{"compound": "FeCo4Ir", "space_group": "P4/mmm", "method": "DFT-r2SCAN", "magnetization [T]": 1.92, "spin polarization of the density of states at the Fermi level [%]": -61}
{"compound": "NaNi3O6", "space_group": "C2/m, no. 12", "method": "r2SCAN+U", "E_hull [meV per atom]": 21, "calculated density [g cm⁻³]": 4.27}
{"compound": "Cs4CdCl6", "space_group": "R-3c, no. 167", "method": "r2SCAN+rVV10", "average electron effective mass [m0]": 0.52}
{"compound": "MgMnCu4Al2", "space_group": "I41/amd, no. 141", "method": "DFT-r2SCAN", "minimum manganese–copper bond distance d_min [Å]": 2.56, "minimum copper–aluminum bond distance d_min [Å]": 2.57, "minimum magnesium–copper bond distance d_min [Å]": 2.62}